Computed values

## Si(100)-(2×1), with one F on each dimer atom, O atom (in CH2O2; bonded to C, and to Si of the surface) of reacted HCOOH (inserted into a surface Si-Si bond), coverage 0.85 per nm²
r²SCAN on r²SCAN+rVV10 geometries results
remark: other products may be lower
atoms-in-molecules (AIM) charge on O in the ground state: -1.39 e
net Bader charge of the core-ionized oxygen atom, core-hole charge included: -0.81 e
Bader electrons gained by the adsorbate upon core-hole creation (overestimates the charge transfer): 0.31

## β-Ga2O3 (space group C2/m), Zn on Ga's site next to interstitial Li, charge 0, on the Ga site with 6 O at 1.94 to 2.07 Å
r²SCAN results
mean QTAIM charge q(O) of 2 atoms 1.7 Å from the centre of the defect: -1.33 e
Bader effective charge of an individual O atom at a distance of 1.9 Å from the defect center: -1.33 e
Bader effective charge of an individual O atom at a distance of 2.6 Å from the defect center: -1.30 e
mean QTAIM charge q(O) of 2 atoms 2.7 Å from the centre of the defect: -1.30 e
Bader effective charge of an individual O atom at a distance of 2.9 Å from the defect center: -1.34 e
mean QTAIM charge q(Ga) of 2 atoms 2.9 Å from the centre of the defect: 1.89 e

## amorphous SiO2 with 2.1 OSiMe3 and 2.1 OH per nm², O atom (in C7H6O; bonded to C, and to Si of the surface) of reacted benzaldehyde (turned into C8H9O (with CH3 from the slab, on Si)), coverage 0.69 per nm²
r²SCAN on r²SCAN+rVV10 geometries results
remark: one small patch, and a learned potential made the glass; the surface is metastable, as it has a lower form; other products may be lower
atoms-in-molecules (AIM) charge on O in the ground state: -1.39 e
net Bader charge of the core-ionized oxygen atom, core-hole charge included: -0.79 e
Bader electrons gained by the adsorbate upon core-hole creation (overestimates the charge transfer): 0.33

## Al1 N1, substitutional Sc on the Al site next to substitutional O on the N site, charge +1, atom: O with 3 Al at 1.91 to 1.93 Å and 1 Sc at 2.10 Å, part of the defect
r²SCAN results
QTAIM atomic charge of O in the ground state: -1.67 e